| crystal | symmetry | system | theory | remark | result |
|---|---|---|---|---|---|
| yttrium gold silicide YAuSi | P6_3mc | (11-20) slab, 10.6 Å thin film | DFT-HSE06 | - | electronic DOS in a window of about ±0.2 eV centered on the Fermi energy 0.201 states/eV per atom |
| zirconium tungsten titanium carbide Zr2WTi2C5 | R-3m | Si substituting for C (next to 6 Ti), 1/20 substitution | DFT-r2SCAN | - | substitution energy 2.86 eV |
| BiCdClS2 | C2/m | - | PET-OMAD-S (machine-learned potential) | - | G_VRH 20.70 GPa; modulus of elasticity (Hill average) 53.49 GPa; Poisson's ratio (Hill) 0.292; longitudinal wave speed cL in a polycrystal 3.426 km s⁻¹; transverse acoustic velocity vT in polycrystalline form 1.856 km s⁻¹; Debye temperature derived from elastic moduli 216.0 K |
| SeSr6Te5 | C2/m | (010) slab, 20.8 Å thin film | HSE12s | - | theoretical minimum vertical band gap 2.158 eV |
| trigonal GST-147 | - | W substituting for Sb (site 2 of 2), 1/16 substitution | DFT-HSE06 | doubtful: it includes the strain energy of another functional's geometry | substitution energy 1.21 eV |
| lithium niobium oxide Li5NbO5 | C2/c | neutral Li monovacancy (site 1 of 3), 44-site supercell | DFT-r2SCAN | - | theoretical largest gap near EF 4.137 eV; theoretical gap between the highest occupied and lowest unoccupied levels 0.000 eV |
| As2Bi4S3 | P-3m1 | neutral As-on-S antisite (6-fold site), 36 atoms per supercell, pure elements as reference | HSE06+D3(BJ) | doubtful: it includes the strain energy of another functional's geometry | defect formation energy 1.83 eV |
| Mg3La3PdIn2 | P-62m | (10-10) surface, 13.2 Å film | DFT-HSE06 | doubtful: it includes the strain energy of another functional's geometry | surface formation energy 1.04 J m-2 |
| lanthanum yttrium oxide La2YO3 | P-3m1 | - | DFT-PBEsol | - | electronic DOS in a window of about ±0.2 eV centered on the Fermi energy 0.433 states/eV per atom; G_VRH 77.10 GPa; modulus of elasticity (Hill average) 196.1 GPa; second-order elastic constant C11 242.9 GPa; second-order elastic constant C12 72.47 GPa; second-order elastic constant C13 113.9 GPa |
| bismuth aluminum oxide Bi2Al4O9 | Pbam | Cr substituting for Al (4-fold site), 1/8 substitution | SOGGA | - | theoretical gap between the highest occupied and lowest unoccupied levels 0.119 eV |
| ordered MgTe0.75Se0.25 | Pm-3m | - | M06-SX | - | absorption edge at α = 10 μm⁻¹ 3.580 eV; power reflection coefficient at 589 nm 22.79 %; n(589 nm) 2.827; k (589 nm) 0.005; n(193 nm) 2.410; k (193 nm) 2.421 |
| BaBiCa2PbSSb | I4mm | - | DFT (LDA) | - | reciprocal of the direction-averaged inverse hole effective mass 0.249 m_0 |